DFT results

Compound; Case; Theory; Remark; Result
the reaction SiClF2* → SiF2* + Cl* on Si-terminated hexagonal MoSi2(10-11); -; harmonic transition-state theory on optB88-vdW//rev-vdW-DF2; "the same calculation in rev-vdW-DF2 missed its lab check on barriers; the saddle has no imaginary mode on a rigid slab"; "log10 of the rate constant of the forward reaction in s⁻¹ at 200 °C 11.1; log10 of the rate constant of the forward reaction in s⁻¹ at 300 °C 11.4; log10 of the rate constant of the forward reaction in s⁻¹ at 400 °C 11.5; log₁₀(k_−1/s⁻¹), reverse step, per site with θ = 1 for each reacting adsorbate, T = 300 °C 6.9"
reaction SiH4* → SiH3* + H* on Ru/Si-terminated CsCl-type RuSi(110); -; harmonic transition-state theory on r2SCAN+rVV10//rev-vdW-DF2; "the same calculation in rev-vdW-DF2 missed its lab check on barriers; it probably has a faster way to split"; "log10 of the rate constant of the forward reaction in s⁻¹ at 200 °C 9.2; log10 of the rate constant of the forward reaction in s⁻¹ at 300 °C 9.9; log10 of the rate constant of the forward reaction in s⁻¹ at 400 °C 10.5; log₁₀(k_−1/s⁻¹), reverse step, per site with θ = 1 for each reacting adsorbate, T = 300 °C 9.8; log10 of the reactive uptake coefficient per gas-surface collision at T = 300 °C 0.0"
splitting of Co(PF3)2* into co-products Co(PF3)* and PF3* on the (0001) face of cobalt; -; harmonic transition-state theory on r2SCAN+rVV10//rev-vdW-DF2; "the same calculation in rev-vdW-DF2 missed its lab check on barriers; a bond is so stretched that an adsorbate may be little more than its pieces; a ligand is bound by another atom than usual; the saddle is mainly another motion than the bond's breaking; further bonds break past the saddle"; "log10 of the rate constant of the forward reaction in s⁻¹ at 200 °C 11.4; log10 of the rate constant of the forward reaction in s⁻¹ at 300 °C 11.6; log10 of the rate constant of the forward reaction in s⁻¹ at 400 °C 11.8; log₁₀(k_−1/s⁻¹), reverse step, per site with θ = 1 for each reacting adsorbate, T = 300 °C 10.3"
dissociation of SiH2N(C(CH3)(NCH3))(CH3)* into Me-amd* and SiH2* on Ni(111); Me-amd: N,N'-dimethylacetamidinate; harmonic transition-state theory on r2SCAN+rVV10//rev-vdW-DF2; the same calculation in rev-vdW-DF2 missed its lab check on barriers; "log10 of the rate constant of the forward reaction in s⁻¹ at 200 °C 9.8; log10 of the rate constant of the forward reaction in s⁻¹ at 300 °C 10.4; log10 of the rate constant of the forward reaction in s⁻¹ at 400 °C 10.8; log₁₀(k_−1/s⁻¹), reverse step, per site with θ = 1 for each reacting adsorbate, T = 300 °C 8.9"
step in which adsorbed CCHCHCHCCC and adsorbed O react to give adsorbed CCCHCHCCC and adsorbed OH on Mo(110); -; harmonic transition-state theory on optB88-vdW//rev-vdW-DF2; "the same calculation in rev-vdW-DF2 missed its lab check on barriers; the barrier may be far too high, as the path may not begin at the reactant's lowest pose"; "log10 of the forward rate constant in s⁻¹ at 200 °C, per site at unit coverages -6.1; log10 of the forward rate constant in s⁻¹ at 300 °C, per site at unit coverages -2.7; log10 of the forward rate constant in s⁻¹ at 400 °C, per site at unit coverages -0.4; log₁₀(k_−1/s⁻¹), reverse step, per site with θ = 1 for each reacting adsorbate, T = 300 °C 2.8"
reaction Hf(N(CH3)2)(NH2)* → Hf(N(CH3)2)(NH)* + H* on Hf/N-terminated HfN(100); -; harmonic transition-state theory on rev-vdW-DF2; "this method missed its lab check on barriers; the program warned about an electronic state; the barrier may be too low, as DFT didn't follow the whole path"; "log10 of the rate constant of the forward reaction in s⁻¹ at 200 °C 5.6; log10 of the rate constant of the forward reaction in s⁻¹ at 300 °C 6.8; log10 of the rate constant of the forward reaction in s⁻¹ at 400 °C 7.8; log₁₀(k_−1/s⁻¹), reverse step, per site with θ = 1 for each reacting adsorbate, T = 300 °C 3.1"
reaction Ru(acac)* → Ru(CH3C(O)CHC(CH2)O)* + H* on Ru(10-11); acac: acetylacetonate; harmonic transition-state theory on r2SCAN+rVV10//rev-vdW-DF2; "the same calculation in rev-vdW-DF2 missed its lab check on barriers; close to its periodic image, so may depend on the cell's size; the barrier may be too low, as DFT didn't follow the whole path"; "log10 of the rate constant of the forward reaction in s⁻¹ at 200 °C 10.5; log10 of the rate constant of the forward reaction in s⁻¹ at 300 °C 10.8; log10 of the rate constant of the forward reaction in s⁻¹ at 400 °C 11.1; log₁₀(k_−1/s⁻¹), reverse step, per site with θ = 1 for each reacting adsorbate, T = 300 °C 4.6"
cyclopentadienyl transfer from adsorbed Al(N(CH3)2)(Cp) to the Al/Co-terminated CoAl(110) surface to leave adsorbed Al(N(CH3)2); -; harmonic transition-state theory on RPBE//rev-vdW-DF2; -; "log10 of the rate constant of the forward reaction in s⁻¹ at 200 °C 10.7; log10 of the rate constant of the forward reaction in s⁻¹ at 300 °C 11.2; log10 of the rate constant of the forward reaction in s⁻¹ at 400 °C 11.6; log₁₀(k_−1/s⁻¹), reverse step, per site with θ = 1 for each reacting adsorbate, T = 300 °C 9.1"
the reaction Ir(acac)3* → Ir(acac)2* + acac* on Si-terminated IrSi(011) (axes b < a < c); acac: acetylacetonate; harmonic transition-state theory on RPBE//rev-vdW-DF2; "DFT didn't follow the whole path; the reactant is unbound in this method, so this means little"; "log10 of the rate constant of the forward reaction in s⁻¹ at 200 °C -2.3; log10 of the rate constant of the forward reaction in s⁻¹ at 300 °C 0.3; log10 of the rate constant of the forward reaction in s⁻¹ at 400 °C 2.2"
the reaction NbF2* → NbF* + F* on Si-terminated NbSi2(10-12); -; harmonic transition-state theory on rev-vdW-DF2; "this method missed its lab check on barriers; the surface itself rearranges; the saddle has no imaginary mode on a rigid slab"; "log10 of the rate constant of the forward reaction in s⁻¹ at 200 °C 7.7; log10 of the rate constant of the forward reaction in s⁻¹ at 300 °C 8.6; log10 of the rate constant of the forward reaction in s⁻¹ at 400 °C 9.2"
Al–Cl scission step Al(CH3CH(CH2)CH3)Cl(a) → Al(CH3CH(CH2)CH3)(a) + Cl(a) on the γ-TiAl(110) slab with Al termination; -; harmonic transition-state theory on RPBE//rev-vdW-DF2; -; "log10 of the rate constant of the forward reaction in s⁻¹ at 200 °C 10.8; log10 of the rate constant of the forward reaction in s⁻¹ at 300 °C 11.1; log10 of the rate constant of the forward reaction in s⁻¹ at 400 °C 11.3; log₁₀(k_−1/s⁻¹), reverse step, per site with θ = 1 for each reacting adsorbate, T = 300 °C 11.6"
reaction Ta(N(CH3)2)(NH2)* → Ta(HN(CH3)2)(NH)* on N-terminated ε-TaN(10-11); -; harmonic transition-state theory on optB88-vdW//rev-vdW-DF2; the same calculation in rev-vdW-DF2 missed its lab check on barriers; "log10 of the rate constant of the forward reaction in s⁻¹ at 200 °C -3.2; log10 of the rate constant of the forward reaction in s⁻¹ at 300 °C -0.2; log10 of the rate constant of the forward reaction in s⁻¹ at 400 °C 1.9; log10 of the reverse rate constant in s⁻¹ at 300 °C 2.0"